compound & symmetry & system & theory & remark & result \\
\hline
V$_{3}$WN$_{4}$ & No. 156 & - & AM05 & - & near-Fermi-level density of states (DOS, window half-width ≈ 0.2 eV) 0.609 states/eV per atom \\
Y3SbBi2 & P-3m1 & - & MS-PBEl & - & near-Fermi-level density of states (DOS, window half-width ≈ 0.2 eV) 0.143 states/eV per atom \\
NiPdIn$_{2}$ & No. 123 & applied [001]–[100] shear of +2.25% & GGA-PBEsol & - & near-Fermi-level density of states (DOS, window half-width ≈ 0.2 eV) 0.401 states/eV per atom; ⟨v$_{F}$⟩ 7.844 10⁵ m/s; energy relative to the unstrained structure 1.536 meV per atom; shear component of the stress tensor 1.385 GPa \\
ZrHf$_{2}$SeTe$_{5}$ & No. 156 & pressurized to 6 GPa & SCAN+rVV10 & - & near-Fermi-level density of states (DOS, window half-width ≈ 0.2 eV) 0.273 states/eV per atom \\
Sn$_{2}$ZrSe$_{4}$Te$_{2}$ & No. 156 & +1.5% biaxial strain in (0001), no Poisson relaxation & r²SCAN+D3(BJ) & - & near-Fermi-level density of states (DOS, window half-width ≈ 0.2 eV) 0.101 states/eV per atom; energy relative to the unstrained structure 4.106 meV per atom; mean in-plane normal stress in the tension-positive convention 1.562 GPa \\
Mo$_{2}$TiTa & No. 65 & - & GGA-PBEsol & - & near-Fermi-level density of states (DOS, window half-width ≈ 0.2 eV) 1.085 states/eV per atom; ⟨v$_{F}$⟩ 4.128 10⁵ m/s; polycrystalline shear modulus in the Voigt-Reuss-Hill approximation 69.45 GPa; isotropic Young's modulus in the Voigt–Reuss–Hill (VRH) scheme 188.0 GPa; orientationally averaged unscreened plasma frequency 6.876 eV; (ρλ)_avg over directions 5.825 10⁻¹⁶ Ω m² \\
Ag$_{5}$Sr & No. 216 & pressurized to 1 GPa & LDA & doubtful & near-Fermi-level density of states (DOS, window half-width ≈ 0.2 eV) 0.502 states/eV per atom \\
RhRuLaAs$_{2}$ & No. 119 & keeping the CaRuRhAs$_{2}$ lattice & r²SCAN & - & near-Fermi-level density of states (DOS, window half-width ≈ 0.2 eV) 0.492 states/eV per atom; orientationally averaged unscreened plasma frequency 3.659 eV; intraband plasma energy for polarisation parallel to the basal plane 3.507 eV; Drude ħω_p (c-axis component) 3.946 eV; (ρλ)_avg over directions 18.85 10⁻¹⁶ Ω m²; ρ$_{0λ}$ within the basal plane 19.62 10⁻¹⁶ Ω m² \\
Ta$_{2}$Se & No. 129 & - & MN15-L & - & near-Fermi-level density of states (DOS, window half-width ≈ 0.2 eV) 0.614 states/eV per atom \\
ZrSc$_{2}$S$_{4}$ & No. 65 & - & r²SCAN-L & - & near-Fermi-level density of states (DOS, window half-width ≈ 0.2 eV) 0.484 states/eV per atom \\
Lu2InSe & R-3m & on the lattice of Sc2InSe & GGA-PBEsol & - & near-Fermi-level density of states (DOS, window half-width ≈ 0.2 eV) 0.419 states/eV per atom; ⟨v$_{F}$⟩ 5.265 10⁵ m/s; orientationally averaged unscreened plasma frequency 4.188 eV; intraband plasma energy for polarisation parallel to the basal plane 4.331 eV; Drude ħω_p (c-axis component) 3.887 eV; (ρλ)_avg over directions 17.45 10⁻¹⁶ Ω m² \\
ordered PbGe$_{0.5}$Si$_{3.5}$ & No. 44 & keeping the Sn$_{2}$GeSi$_{7}$ lattice & GGA-PBEsol & - & near-Fermi-level density of states (DOS, window half-width ≈ 0.2 eV) 0.091 states/eV per atom \\
Ni$_{2}$Ag$_{4}$Ti$_{2}$B & No. 139 & - & HSE & - & near-Fermi-level density of states (DOS, window half-width ≈ 0.2 eV) 0.396 states/eV per atom; spin polarization near the Fermi level 31.05 %; highest spin magnetic moment among all atomic sites 1.588 Bohr magnetons \\
AgRuNb$_{2}$ & No. 123 & - & HSE & - & near-Fermi-level density of states (DOS, window half-width ≈ 0.2 eV) 0.646 states/eV per atom; ⟨v$_{F}$⟩ 5.752 10⁵ m/s; polycrystalline shear modulus in the Voigt-Reuss-Hill approximation 77.47 GPa; isotropic Young's modulus in the Voigt–Reuss–Hill (VRH) scheme 207.0 GPa; C$_{11}$ 254.3 GPa; C$_{12}$ 199.2 GPa \\
AgGeP$_{2}$ & No. 122 & - & HSE & - & near-Fermi-level density of states (DOS, window half-width ≈ 0.2 eV) 0.416 states/eV per atom \\
Ru2IrSi3 & P4/mmm & - & LDA & - & near-Fermi-level density of states (DOS, window half-width ≈ 0.2 eV) 0.508 states/eV per atom \\
Ta$_{6}$O & No. 12 & - & optB88-vdW & - & near-Fermi-level density of states (DOS, window half-width ≈ 0.2 eV) 0.543 states/eV per atom \\
TaZn3 & P-6m2 & - & LDA & - & near-Fermi-level density of states (DOS, window half-width ≈ 0.2 eV) 0.528 states/eV per atom; ⟨v$_{F}$⟩ 5.358 10⁵ m/s \\
AlNiPtHf & No. 216 & - & r²SCAN & - & near-Fermi-level density of states (DOS, window half-width ≈ 0.2 eV) 0.590 states/eV per atom; ⟨v$_{F}$⟩ 4.653 10⁵ m/s; orientationally averaged unscreened plasma frequency 4.815 eV; (ρλ)_avg over directions 10.50 10⁻¹⁶ Ω m² \\
Al$_{3}$CuIrRu & No. 10 & - & r²SCAN & - & near-Fermi-level density of states (DOS, window half-width ≈ 0.2 eV) 0.382 states/eV per atom; orientationally averaged unscreened plasma frequency 5.639 eV; (ρλ)_avg over directions 12.44 10⁻¹⁶ Ω m² \\
NbTi$_{3}$ & No. 63 & - & r²SCAN-L & - & near-Fermi-level density of states (DOS, window half-width ≈ 0.2 eV) 1.203 states/eV per atom \\
In$_{2}$Ag$_{3}$ & No. 164 & - & r²SCAN & - & near-Fermi-level density of states (DOS, window half-width ≈ 0.2 eV) 0.253 states/eV per atom; orientationally averaged unscreened plasma frequency 6.541 eV; intraband plasma energy for polarisation parallel to the basal plane 6.670 eV; Drude ħω_p (c-axis component) 6.273 eV; (ρλ)_avg over directions 14.11 10⁻¹⁶ Ω m²; ρ$_{0λ}$ within the basal plane 13.52 10⁻¹⁶ Ω m² \\
Lu$_{4}$C$_{2}$SbAs & No. 187 & - & GGA-PBEsol & - & near-Fermi-level density of states (DOS, window half-width ≈ 0.2 eV) 0.273 states/eV per atom; polycrystalline shear modulus in the Voigt-Reuss-Hill approximation 59.19 GPa; isotropic Young's modulus in the Voigt–Reuss–Hill (VRH) scheme 148.6 GPa; C$_{11}$ 164.6 GPa; C$_{12}$ 67.65 GPa; C$_{13}$ 61.28 GPa \\
AlGa$_{3}$As$_{2}$N$_{2}$ & No. 156 & - & GGA-PBEsol & - & near-Fermi-level density of states (DOS, window half-width ≈ 0.2 eV) 0.103 states/eV per atom \\